Computed values

| Formula | Space group | System | Method | Result |
|---|---|---|---|---|
| C2NbTa (11-20) surface | R3m | film 6.2 angstroms in thickness | N12 | density of states within about 0.2 eV of the Fermi level 0.409 states/eV per atom |
| GaPt2Zr2 (100) surface | C2/c | film 8.8 angstroms in thickness | DFT-PBEsol | work function 4.0 eV |
| Al2W5 | R-3m | - | PET-OMat-S (machine-learned potential) | volume 16 Å³/atom |
| ScCu8Sn3 | P3m1 | - | DFT (r2SCAN) | density of states within about 0.4 eV of the Fermi level 0.348 states/eV per atom |